* HT-clinoenstatite MgSiO3: rigid-ion Morse (force field) ΔE (vs. Pbcn phase) -3.67 meV per atom
* anatase TiO2 (I41/amd): PET-OMAD-S (machine-learned potential) ΔE (vs. Pbcn phase) -15.03 meV per atom
* argutite (GeO2), starting from the rutile prototype: PBE+D3(BJ) (remark: doubtful: it includes the strain energy of another functional's geometry) ΔE (vs. Pbcn phase) -32.58 meV per atom
* monoclinic ZrO2: rigid-ion Morse (force field) ΔE (vs. Pbcn phase) 58.91 meV per atom